Computed values

Q: What does r2SCAN+rVV10 give for the etch step Br2(g) → Br (on 1 O) + Br (on 1 Zr) (Br2 breaking its Br-Br bond) on bare monoclinic ZrO2(-111) (1.33 nm² cell) (remark: charges from the smooth valence density)?
A: The q_Bader(reacting Zr) at the TS is 2.65 e and the q_Bader(reacting O) at the TS is -1.01 e.